DFT results

We ran PBEsol on the neutral Te self-interstitial in monoclinic Pb4 Se4 Sn1 Te1 [Cm, no. 8] (30-atom cell, from the pure elements) and found that its defect formation energy is 2.27 eV. We ran r2SCAN on rutile MnF2 [P42/mnm, no. 136] (remark: not the ground state) and found that its net moment is 1.67 μB/atom.